Computed values

When the C11b MoSi2 grain boundary (asymmetric, 45°, planes (-3 0 -1)/(5 -3 4)) is calculated with r2SCAN meta-GGA, the largest-hole radius (distance to nearest atomic nucleus) is 2.31 Å. We ran r2SCAN meta-GGA on Li2Sb in No. 190 (structure optimized with r2SCAN) and found that its Fermi velocity averaged over the Fermi surface is 9.59 ×10⁵ m/s. When the reaction Si-N + H2S → Si-SH + H-N of one molecule with one Si-N bond in Si3N4 glass (single reaction site picked for a low TS: breaking bond 1.82 Å, first shell of attacked Si 4 N, first shell of leaving N 3 Si, angles to the bond at leaving atom 90° and 134°) is calculated with PBE0-D3(BJ) on r2SCAN+rVV10 geometries (remark: barely checked against measurements; a learned potential made the glass; other bonds change too; probably about 0.2 eV too low, to judge by coupled cluster on molecules; the highest of 2 saddles; the molecule is no longer intact at the start), the activation energy relative to the molecule's lowest-energy state next to the bond is 0.44 eV. We ran optB88-vdW//rev-vdW-DF2 on an adlayer of Cp on Ir(111) (1.61 nm² cell) (remark: not checked against measurements) and found that its adsorbate formation energy averaged over the layer, 4.3 nm⁻², with chemical potentials set by CH4(g) and H2(g) is 5.10 eV. We ran r2SCAN meta-GGA on Mo on W's site in amorphous WSi2 (mean over sites) (remark: not checked against measurements; a learned potential made the glass) and found that its substitution energy with bulk Mo and bulk W as reference states is -0.46 eV. We ran LAK on r2SCAN geometries on a Zn atom (neighbours O at 2.00, 2.06, 2.06, 2.12, 2.17 and 2.32 Å; nearest metal Zn at 2.95 Å; 3.95 Å from the defect) at interstitial H (charge 0; as H on metal; nearest metals Zn at 1.7 Å, In at 2.2 Å, Zn at 2.4 Å, Zn at 2.6 Å and Zn at 3.2 Å) in amorphous In-Ga-Zn oxide (In:Ga:Zn = 1:1:2) (remark: a learned potential made the glass; the structure isn't a minimum in HSE06; the isotropic part lacks core polarization; this form is never the stable one in HSE06) and found that its ⁶⁷Zn isotropic hyperfine parameter A_iso is -0.9 MHz, its smallest-magnitude principal value of the ⁶⁷Zn hyperfine tensor is 1.9 MHz, its ⁶⁷Zn hyperfine principal value (intermediate in magnitude) is -2.1 MHz and its ⁶⁷Zn hyperfine principal value (largest in magnitude) is -2.6 MHz. When the vacancy-vacancy pair (Va_{C}–Va_{C}) in C (carbon) in No. 227 (charge 0, spin 1, about C2 symmetry, nucleus: C with 4 C at 1.54 to 1.55 Å, 4.44 Å from the atom with the most spin, mean of 2 alike) is calculated with DD-PBE0 on HSE06 geometries (remark: the ground state is unsure; may be spin-contaminated), the isotropic ¹³C hyperfine coupling constant is 11.9 MHz, the b(¹³C) (where A∥ = a + 2b) is 1.77 MHz and the N↑ − N↓ in the atom's Voronoi cell is 0.027 electrons. We ran r2SCAN+rVV10 on an F atom (in F6Mo; bonded to Mo; one of 2 alike) of reacted MoF6 (split into F5Mo (on N and Ta) and F (on Ta)) on bare cubic TaN(100), distorted (coverage 0.65 per nm²) (remark: the thin slab distorts; the surface is metastable, as it has a lower form; other products may be lower) and found that its bonded F–Mo distance is 1.87 Å and its vertical distance above the highest heavy atom of the adsorbate-free surface is 3.0 Å. We ran HSE06 hybrid DFT on the F-N pair (F_{O}–N_{O}) in rutile stannic oxide in No. 136 (ground-state configuration in each charge state) (remark: not checked against measurements) and found that its relaxation volume of the defect with charge 0 is 3.6 Å^3, its strain derivative of the formation energy in charge state 0 under tensile biaxial strain in the (001) plane is -51 meV/% and its dE_f/dε (uniaxial stress ∥ [100], tensile ε > 0, q = 0) is -11 meV/%. When germanium–hydrogen bond cleavage by HF in aqueous media for germanium modeled as a GeH(GeH3)2–H cluster (4 extra explicit H2O, [etchant] = 1 M, direct route, no adduct) is calculated with LC-ωPBE-D3(BJ)/SMD//B3LYP-D4 (remark: this method missed its lab check; the change with temperature is unreliable; ωB97M-V's barriers for Ge and SiGe are far above those from measured etch rates), the log10 of the pseudo-first-order Eyring rate constant per bond in s⁻¹ at 80 °C and 1 mol/L etchant is -10.2. We ran CCSD(T)//PBE0-D3(BJ) on the gas-phase reaction SeH(OiPr) → Se + iPrOH (remark: not checked against measurements; the products need a change of spin) and found that its enthalpy of activation, ΔH‡, at T = 298 K for one step is 158.7 kJ mol⁻¹. We ran r2SCAN meta-GGA on a peroxide-type STH defect (q = +2) in a-InGaZnO (In/Ga/Zn = 2/1/3) (on atoms within a few Å of an O site at the top of the valence band, originally bonded to Zn at 1.89 Å, Zn at 1.92 Å, Zn at 1.96 Å, In at 2.11 Å, Fermi level at the conduction band minimum, against the perfect film) (remark: a learned potential made the glass; not checked against measurements, and a related check on crystals missed; one site in one model) and found that its energy of formation for charge state +2 is 2.22 eV. When the elementary step CHNH* → CNH* + H* on the Si-terminated (210) surface of HfSi (cell with b < c < a) is calculated with rev-vdW-DF2 (remark: not checked against measurements), the reaction energy with each species adsorbed separately is 0.38 eV. We ran transition-state theory on rev-vdW-DF2//r2SCAN+rVV10 on (cyclopentadienyl)tris(dimethylamido)hafnium adsorbed on a full inhibitor layer of butyltrihydroxysilane (bound by Si(nBu)(OH)3 + OH* → SiC4H11O3* + H2O; 4.2 per nm²), less one molecule per cell, on amorphous HfO2 surface with an OH density of 6.7 nm⁻² (supercell area 1.19 nm², p_gas = 10 Pa) (remark: not checked against measurements; one patch of a glass that a learned potential made; the reference layer relaxed to a lower form; with estimated vibrations) and found that its log10(equilibrium coverage) of the molecularly adsorbed species at 250 °C, as a fraction of sites and with reactions neglected is -8.6. We ran PBEsol on r2SCAN geometries on interstitial Ag in amorphous Cu50Zr50 (starting positions at the largest voids, after relaxation, mean over sites) (remark: the same calculation in r2SCAN missed its lab check; a learned potential made the glass; other atoms move most in some hops; single hops understate the barrier to diffusion) and found that its min E_m (single hop) is 0.96 eV. We ran RPBE//rev-vdW-DF2 on the reaction Ru(cymene)(tmm)(g) + 28 N2O(g) → Ru(s) + 14 CO2(g) + 10 H2(g) + 28 N2(g) (cymene: p-cymene, tmm: trimethylenemethane) (remark: this method missed its lab check, putting depositions too far uphill) and found that its reaction energy without zero-point or thermal corrections is -65.28 eV, its ΔG at 200 °C with each gas at 1 bar is -83.59 eV, its ΔG at 300 °C with each gas at 1 bar is -86.77 eV and its ΔG at 400 °C with each gas at 1 bar is -90.03 eV. When the reaction O-H* + SiHCl3 → O-SiCl3* + H2 on amorphous Al2O3 surface with an OH density of 7.2 nm⁻² (supercell area 1.11 nm², p_gas = 10 Pa) is calculated with transition-state theory on HSE06-D3(BJ)//r2SCAN+rVV10 (remark: r2SCAN+rVV10 missed its lab check on sticking probabilities; a higher saddle may lie on the way; includes a surface proton's move; one patch of a glass that a learned potential made; other bonds change too; the slab has a lower form; with estimated vibrations), the decadic logarithm of the rate coefficient in s⁻¹ for reaction out of the adsorbed state at 250 °C is 6.6. When Lu-doped layered hexagonal GaN (16.7% of cation sites, layers held flat) (zero stress, one Ga40Lu8N48 special quasirandom structure (SQS)) is calculated with r2SCAN+rVV10 (remark: not checked against measurements), the lattice parameter a is 3.405 Å and the c-axis lattice constant is 4.681 Å. When an In atom (neighbours O at 2.09, 2.12, 2.12, 2.21 and 2.51 Å; nearest metal Ga at 3.13 Å; 2.74 Å from the defect) at interstitial H (charge +1; as a hydroxyl; nearest metals Zn at 2.5 Å, In at 2.6 Å, In at 2.6 Å, In at 2.7 Å and Ga at 2.9 Å) in amorphous InGaZnO4 of low density (5.53 g/cm³) is calculated with r2SCAN meta-GGA (remark: such values missed their lab check, which had only other elements; a learned potential made the glass; the sign means little, as η is near 1), the C_Q(¹¹⁵In) is -244 MHz and the electric-field-gradient (EFG) asymmetry η is 0.94. When Be on C's site in 4H-SiC in P63mc (4H polytype, quasi-cubic (k) C site, charge +4, Be relaxed off the site, like an interstitial beside a vacancy, no free-carrier scattering, 1e20 defects/cm³, averaged over directions) is calculated with PBEsol (partly with r2SCAN force constants) + T-matrix and Boltzmann transport (remark: the same calculation in r2SCAN missed its lab check on dopants that give free carriers; the defect's scattering is probably a little low; from a small supercell, whose images affect the defect strongly), the lattice thermal conductivity suppression (1 − κ_L/κ_L,0) at 300 K is 59 % and the extra thermal resistivity at T = 300 K is 3.3 m K/kW. We ran B2GP-PLYP-D3(BJ)//ωB97X-D3(BJ) on the gas-phase dissociation Rh(hfac)(cod) → Rh(cod) + hfac (cod: 1,5-cyclooctadiene, hfac: hexafluoroacetylacetonato) (remark: not checked against measurements) and found that its BDE(0 K) is 4.98 eV. When the reaction P=O + NH3 → P(NH2)-OH of one molecule with one P=O bond in borophosphosilicate glass with three B and two P to 14 Si (modelled as Si28B6P4O75) (at one 1.46 Å bond picked for a low product, with the attacked P bonded to 4 O, and the double bond's O to 1 P, before the molecule comes) is calculated with r2SCAN+rVV10 (remark: the glass is a bond-switching model), the Bader atomic charge Q of the attacked phosphorus centre is 3.76 e and the QTAIM charge of the double-bond oxygen atom is -1.47 e. When wz-GaN with a cation-site Gd concentration of 33.3% ((0001) film, ε_xx = ε_yy = +2%, single SQS cell (Ga32Gd16N48), single ferroelectric domain) is calculated with r2SCAN meta-GGA (remark: not checked against measurements), the piezoelectric tensor element e33 is 1.85 C/m², the piezoelectric tensor element e31 is -0.50 C/m², the piezoelectric tensor element e15 is -0.21 C/m² and the clamped-film piezoelectric coefficient e31,f is -1.42 C/m². We ran r2SCAN+rVV10 on tetragonal (P4mm) BaTiO3(001) sandwiched between SrO-terminated SrRuO3(001) electrodes under short-circuit conditions (17 cation planes thick, ending in TiO2, cubic perovskite SrRuO3 strained to fit the film, abrupt single-domain model, with Hf in place of all the outermost cations at its top interface, polarized away from the top interface, planes counted from the interface that the polarization points away from) (remark: not checked against measurements) and found that its mean QTAIM charge of the cations in cation plane 13 is 2.30 e, its mean QTAIM charge of the cations in cation plane 14 is 1.56 e, its mean QTAIM charge of the cations in cation plane 15 is 2.30 e, its mean QTAIM charge of the cations in cation plane 16 is 1.56 e and its mean QTAIM charge of the cations in cation plane 17 is 2.29 e. When the etch step (*O)2Si(OH)2 + H2O(g) → (*O)Si(OH)3 + *OH (H2O breaking the Si-O back bond, with a neighbouring group of the surface as the proton's relay) on α-quartz SiO2(0001) surface with 9.7 geminal OH groups per nm² (1.44 nm² surface cell) is calculated with r2SCAN+rVV10, the energy of the highest occupied state of the initial slab, referenced to vacuum is -8.38 eV, the E_LUMO − E_vac of the slab before reaction is -1.92 eV and the transition-state shift in the cell's outward dipole moment, referenced to the surface before the step is 0.00 e Å. We ran r2SCAN molecular dynamics on one impact of a neutral 6.8 eV Xe atom on clean (111) surface of platinum (45° off-normal incidence, aimed along a line 0.70 Å from one top-layer Pt atom and 1.57 Å from another, substrate temperature 0 K, depths relative to the highest substrate atom, negative above it) (remark: one trajectory, not a mean) and found that its kinetic energy of the impinging particle at a simulation time of 1.3 fs is 6.86 eV, its kinetic energy of the impinging particle at a simulation time of 24 fs is 6.89 eV, its kinetic energy of the impinging particle at a simulation time of 44.4 fs is 6.91 eV, its kinetic energy of the impinging particle at a simulation time of 64.9 fs is 6.77 eV, its kinetic energy of the impinging particle at a simulation time of 85.8 fs is 6.21 eV and its kinetic energy of the impinging particle at a simulation time of 108.1 fs is 4.92 eV. When the dissociation of adsorbed N(CH3)2 into adsorbed CH3NCH2 and adsorbed H on the Si-terminated (021) surface of C49-TiSi2 (indexed with a < c < b) is calculated with harmonic transition-state theory on RPBE//rev-vdW-DF2, the log10 k_fwd (s⁻¹) at 200 °C is -1.4, the log10 k_fwd (s⁻¹) at 300 °C is 1.1, the log10 k_fwd (s⁻¹) at 400 °C is 2.9 and the log10(k_rev/s⁻¹) at 300 °C, per site at unit coverages is 3.7. When a vacant Al site in Ru2Al3 in No. 139 is calculated with RPBE + transition-state theory with r2SCAN vibrations (remark: the same calculation in r2SCAN missed its lab check on diffusion in compounds; uses lower magnetic states in which it wasn't relaxed), the log10 D_defect (cm²/s) at 300 °C, in-plane (⊥ c) is -9.2. We ran PBE0-D3(BJ)//ωB97X-D3(BJ) on the gas-phase dissociation WO(OMe)2 → W(OMe)2 + O (remark: not checked against measurements; a ground state's spin is unsure) and found that its BDE(0 K) is 7.33 eV. When cubic rocksalt (B1) AlN with 4.17% yttrium substitution on the cation sublattice (zero stress, one Al46Y2N48 special quasirandom structure (SQS)) is calculated with DFT (PBEsol) (remark: the same calculation in r2SCAN+rVV10 missed its lab check), the energy above the wurtzite phase is 232.9 meV per formula unit. We ran r2SCAN meta-GGA on interstitial O in non-crystalline Ga-Zn oxide of metal ratio Ga:Zn = 2:1 (at a site where it rests at charge 0 as a peroxide ion, with O bonded to Ga at 1.89 Å, Ga at 2.00 Å, Zn at 2.45 Å, and O bonded to Zn at 1.97 Å, Ga at 2.07 Å, Fermi level at the conduction band minimum, against ½O2) (remark: a learned potential made the glass; not checked against measurements, and a related check on crystals missed; one site in one model) and found that its energy of formation for charge state 0 is 0.93 eV and its energy of formation for charge state -2 is -1.44 eV. We ran r2SCAN+rVV10 on a freestanding (110)-oriented tetragonal Hf0.5Zr0.5O2 (P42/nmc) thin film with a thickness of 4 cation layers (indexing cell: 3.6 × 3.6 × 5.2 Å, cation order: alternating Hf/Zr planes, H2O coverage: 2 per 26 Å² cell on each face) (remark: not checked against measurements) and found that its surface relaxation of the metal-layer spacing d_1,2 compared with the bulk crystal (first layer outermost, mean of both surfaces) is 0.1 % and its surface relaxation of the metal-layer spacing d_2,3 compared with the bulk crystal (first layer outermost, mean of both surfaces) is -0.4 %.